Within r²SCAN on r²SCAN+rVV10 geometries, a freestanding (001)-oriented monoclinic HfO2 (P21/c) thin film with a thickness of 6 cation layers (with 1 HCl taken up on each face per 26 Å² cell) (remark: not checked against measurements) is found to have a surface energy σ (mean of both faces, relative to the crystal and free HCl at 0 K) of 0.53 J/m^2, an E_form from bulk monoclinic P21/c and free molecular HCl at 0 K of 144.4 meV per cation and a binding energy per adsorbed HCl relative to the pristine film (negative for favorable binding) of -2.042 eV. The reaction Si-OH + H2 → Si-H + H2O of one molecule with one Si-OH bond in amorphous SiO2 with one OH group to six Si (modelled as Si36O75H6) (at one 1.62 Å bond picked as typical, with the attacked Si bonded to 4 O, and the leaving O to 1 H and 1 Si at an angle of 124° to the bond) was studied in r²SCAN+rVV10 (remark: barely checked against measurements; the glass is a bond-switching model; probably about 0.2 eV too low, to judge by coupled cluster on molecules), where its saddle-point energy (isolated molecule + pristine glass taken as zero) equals 2.27 eV and its energy barrier relative to the most stable pre-reaction complex at the bond equals 2.23 eV. Within LAK on r²SCAN geometries, an In atom (bonded to 6 O at 2.13 to 2.22 Å) in amorphous In-Ga-Zn oxide (In:Ga:Zn = 4:1:1) (defect-free, quenched sample 2) (remark: such values missed their lab check, which had only other elements; a learned potential made the glass) is found to have a ¹¹⁵In C_Q of 116 MHz. Sb on Se's site in Zn4SeS3 in P-43m (an ordered alloy) was studied in DD-RSH-CAM, where its dNN(Sb–Zn) at q = -1 equals 2.50 Å and its displacement of Sb from the lattice site in charge state -1 equals 0.01 Å. Within r²SCAN+rVV10, zincblende Ga0.75Sc0.25N with 16.7% Y cation substitution (stress-free, one quasi-random Ga28Sc12Y8N48 cell) (remark: the same calculation in HSE06 missed its lab check) is found to have a calculated band-gap energy (counting any defect levels) of 2.49 eV. a single Al adatom on Au(111) was studied in transition-state theory on RPBE with r²SCAN+rVV10's prefactor (remark: the same calculation in r2SCAN+rVV10 missed its lab check on barriers; only a scale, as the barrier is under 3 kT), where its site-to-site jump frequency per path along the easiest direction at 25 °C equals 4.8e+11 s⁻¹, its site-to-site jump frequency per path along the easiest direction at 100 °C equals 7.3e+11 s⁻¹, its site-to-site jump frequency per path along the easiest direction at 250 °C equals 1.2e+12 s⁻¹ and its site-to-site jump frequency per path along the easiest direction at 400 °C equals 1.5e+12 s⁻¹. The point defect Nb_Al in corundum (Al2O3) (charge +2) was studied in HSE06, where its smallest eigenvalue of the on-site force-constant matrix of Nb equals 32.0 eV/Å², its middle eigenvalue of the on-site force-constant matrix of Nb equals 40.3 eV/Å² and its Nb self-force constant along the stiffest principal axis equals 40.3 eV/Å². Within RPBE//rev-vdW-DF2, a (001) slab of Al3Ta in #139 (outer planes as cut: Al2/AlTa/Al2/AlTa at depths of 0.0/2.1/4.3/6.4 Å, axes: 3.8 × 3.8 × 8.6 Å) (remark: not checked against measurements) is found to have a work function of 4.17 eV. When Al3Ta (phase not stated) is measured, the work function is 3 eV (1500 K, approximate). gold ad-atom on a free-standing single sheet of hexagonal BN was studied in HSE06 (remark: the conduction band edge is a weakly bound state; such values missed their lab check), where its (+/0) defect level below the bottom of the conduction band equals 5.30 eV and its (0/-) defect level below the bottom of the conduction band equals 2.00 eV. The reaction SiMe3(NMe2) → SiMe3* + NMe2* (SiMe3(NMe2) = (dimethylamino)trimethylsilane) on Mo(110) with a (2×1) array of threefold-coordinated O adatoms at a coverage of 0.5 ML (1.12 nm² cell, gas at 10 Pa) was studied in transition-state theory on rev-vdW-DF2//r²SCAN+rVV10 (remark: this method missed its lab check on sticking probabilities), where its log10 of the rate constant from the adsorbed state in s⁻¹ at 250 °C equals 6.4. The point defect Cl_Si in diamond cubic Si (net spin 0 μB at charge +1 and 1 μB at charge 0) was studied in DD-r²SCAN (remark: the spin is unsure; may be a broken-symmetry spin state; other motions may carry the capture; such barriers missed their lab check, and real ones can be far lower), where its Eb (Marcus), electron capture, q = +1 equals 0.17 eV and its Eb (Marcus), hole capture, q = 0 equals 0.38 eV. TiO2 anatase ((001) film strained 50% of the way to the lattice of SrRuO3, space group I41/amd) was studied in HSE06 on r²SCAN+rVV10 geometries (remark: not checked against measurements), where its calculated band-gap energy equals 3.52 eV.